vdW-DF-cx gives K2Au4AsP (C2) (C2 atomic arrangement) (remark: doubtful: it includes the strain energy of another functional's geometry) a configurational energy (I-4 ordering taken as zero) of 6.644 meV/atom.
DFT (r2SCAN) gives CuAgGa2Se4 (P1) a configurational energy (I-4 ordering taken as zero) of 57.24 meV/atom.
hybrid DFT (HSE06) gives CdHgZn2S4 (Ama2) a configurational energy (I-4 ordering taken as zero) of 14.37 meV/atom.
PBEsol+U predicts that CuHg2GaSe4 (Ama2) (remark: doubtful: it includes the strain energy of another functional's geometry) has a configurational energy (I-4 ordering taken as zero) of 8.867 meV/atom.
PBEsol+D3(BJ) predicts that MgAg2SnTe4 (Ama2) (remark: doubtful: it includes the strain energy of another functional's geometry) has a configurational energy (I-4 ordering taken as zero) of 0.769 meV/atom.
DFT (r2SCAN) gives MgZnSn2As4 (Ama2) a configurational energy (I-4 ordering taken as zero) of 30.28 meV/atom.